| Compound | Symmetry | Case | Functional | Result |
|---|---|---|---|---|
| tantalum vanadium carbide TaVC2 | P-6m2 | uniaxially strained by -1% along [0001] | PBE | a 3.046 Å; c 5.015 Å; ρ_calc 10.54 g/cc; mean nearest-neighbour (NN) spacing 2.133 Å; d_min(Ta–first shell) 2.218 Å; distance from Ta to its farthest first-shell neighbor 2.218 Å |
| GeSe | - | sheet | r2SCAN | conduction band minimum below the vacuum level 3.19 eV |
| indium scandium aluminum oxide InSc2AlO6 | R3 | +1.5% (0001) biaxial strain | PBEsol | harmonic mean of the directional hole effective masses 1.096 m_e; average in-plane stress (tensile positive) 5.571 GPa |
| InAl3Se6 | Cm | - | MACE-MPA-0 (machine-learned potential) | Hill-averaged shear modulus G_H 21.61 GPa; E_VRH 56.92 GPa; ν (Hill average) 0.317; longitudinal sound speed in the polycrystalline material 4.193 km/s; polycrystalline transverse sound velocity 2.170 km/s; θ_D from elastic constants 249.9 K |